formula & symmetry & case & functional & remark & result \\
\hline
B2Cl3I3 & Pm & at 4.5 GPa & HSE06+D3 & - & computed smallest direct gap 3.573 eV \\
TaMo$_5$ & Cmmm & - & PBEsol & without LO-TO splitting & top optical phonon 271 cm⁻¹ \\
AuCuHgGeS$_4$ & I-4 & - & HSE06 & - & mean electron mass 0.11 electron masses \\
ScZrN$_2$ & R-3m & - & PBEsol & without LO-TO splitting & top optical phonon 582 cm⁻¹ \\
RuPdAl$_2$ & P4/mmm & - & vdW-DF3-opt2 & - & volume 14 Å³ per atom \\
RuCoNiAl$_3$ & P4mm & (110) in-plane biaxial strain of +1% & PBEsol & - & density of states within about 0.2 eV of the Fermi level 0.406 states/eV per atom; energy relative to the unstrained cell 2.991 meV/atom; mean in-plane stress, positive in tension 3.902 GPa \\
CuAgB2S4 & I-4 & - & HSE06 & - & computed band gap 2.9 eV \\
PoGa$_2$S$_4$ & I4/m & - & optB88-vdW & - & mean electron mass 0.33 electron masses \\
CrNb$_2$CN$_2$ & Immm & (010) in-plane biaxial strain of +3% & PET-OMat-S (machine-learned potential) & - & volume 11 Å³ per atom \\
LaYTl2S4 & P2/m & +0.8% biaxial strain in the (001) plane & DSH & - & computed smallest direct gap 2.918 eV \\
Y$_8$Ru$_2$CoNi & P422 & - & r²SCAN+rVV10 & - & volume 24 Å³ per atom \\
ordered Mg$_{0.75}$Zn$_{0.25}$Te & P-43m & - & PBEsol & without LO-TO splitting & top optical phonon 272 cm⁻¹ \\